Simulation summary

When p-type transport in trigonal Mg2SnF6 [P-31m, #162] is calculated with r2SCAN with spin–orbit coupling, the maximum PF/τ at 300 K is 12 ×10¹⁰ W/(m K² s), the maximum PF/τ at 600 K is 31 ×10¹⁰ W/(m K² s) and the maximum PF/τ at 900 K is 42 ×10¹⁰ W/(m K² s).
We ran HSE06 with spin–orbit coupling on electron carriers in orthorhombic Ba3SrS4 [Cmmm, #65] and found that its maximum PF/τ at 300 K is 10 ×10¹⁰ W/(m K² s), its maximum PF/τ at 600 K is 29 ×10¹⁰ W/(m K² s) and its maximum PF/τ at 900 K is 53 ×10¹⁰ W/(m K² s).